Simulation summary

| Formula | Space group | Method | Phonon-limited resistivity at room temperature along the most conductive direction (r2SCAN, with any spin-orbit correction) [μΩ-cm] |
|---|---|---|---|
| Al3AgSr2 | Cm, No. 8 | DFT-r2SCAN | 33.71 |